First-principles data

Fe5CoAu2N2 in I4/mmm by DFT (PBEsol) => magnetic moment 1.31 μB per atom
Sc4IrCo2 in R-3m, neutral antisite Co on the Ir sublattice (Co_{Ir}), calculated in a cell of 28 atoms by r²SCAN+rVV10 => density of states within about 0.4 eV of the Fermi level 0.636 states/eV per atom
Hf3VS8 in P2/m by r2SCAN meta-GGA => density of states within about 0.4 eV of the Fermi level 0.239 states/eV per atom, spin polarisation near the Fermi level 73.85 %, largest spin moment on one atom 1.229 μB
Al2AsSb in Pmc21, (010) surface, 7.2 Å film by optB88-vdW => surface energy 0.66 J/m²